crystal	space group	theory	result
NiCoSi4	P4/mmm	RPBE	mean density of states in a window of roughly ±0.2 eV centred on E_F 0.186 states/eV per atom
Al2AgCo	P4/mmm	PBEsol	mean density of states in a window of roughly ±0.2 eV centred on E_F 0.341 states/eV per atom; mean Fermi velocity ⟨v_F⟩ 6.230 10⁵ m/s; spin polarization ratio near the Fermi energy 5.00 %